Simulation summary

At the HSE06 on r2SCAN geometries level, an O atom (bonded to 1 In, 1 Ga and 2 Zn; 3.15 Å from the defect) at interstitial H (charge -1; as H on metal; nearest metals Ga at 1.6 Å, Zn at 1.7 Å, In at 2.9 Å, Zn at 3.0 Å and Zn at 3.5 Å) in amorphous InGaZnO4 (remark: such values missed their lab check; a learned potential made the glass; usually not the lowest form at this charge; includes a lasting rearrangement of the glass) shows a ¹⁷O quadrupole coupling constant (C_Q) of -2.48 MHz.